Within ωB97M-V//ωB97X-D3(BJ), the gas-phase protolysis Hf(CH3O)2(NH2)2 + NH3 → Hf(CH3O)(NH2)3 + CH3OH is found to have a Eckart tunneling factor at the highest transition state (100 °C) of 1, a Eckart tunneling factor at the highest transition state (200 °C) of 1, a Eckart tunneling factor at the highest transition state (300 °C) of 1 and a Eckart tunneling factor at the highest transition state (400 °C) of 1.
Within ωB97M-V//ωB97X-D3(BJ) (ωB97X-V for some structures), the gas-phase ligand-exchange reaction WH3(O)F + SiH4 → WH4(O) + SiH3F is found to have a Eckart tunneling factor at the highest transition state (100 °C) of 1, a Eckart tunneling factor at the highest transition state (200 °C) of 1, a Eckart tunneling factor at the highest transition state (300 °C) of 1 and a Eckart tunneling factor at the highest transition state (400 °C) of 1.
Within ωB97M-V//ωB97X-D3(BJ), the reaction of Ti(N(CH3)2)4 with SiH(CH3)3 in the gas phase to give TiH(N(CH3)2)3 and Si(CH3)3(N(CH3)2) is found to have a Eckart tunneling factor at the highest transition state (100 °C) of 1, a Eckart tunneling factor at the highest transition state (200 °C) of 1, a Eckart tunneling factor at the highest transition state (300 °C) of 1 and a Eckart tunneling factor at the highest transition state (400 °C) of 1.
the gas-phase protolysis Pt(MeCp)(CH3)2(NH2) + NH3 → Pt(MeCp)(CH3)(NH2)2 + CH4 was studied in ωB97M-V//ωB97X-D3(BJ), where its Eckart tunneling factor at the highest transition state (100 °C) equals 5.5, its Eckart tunneling factor at the highest transition state (200 °C) equals 2.5, its Eckart tunneling factor at the highest transition state (300 °C) equals 1.8 and its Eckart tunneling factor at the highest transition state (400 °C) equals 1.5.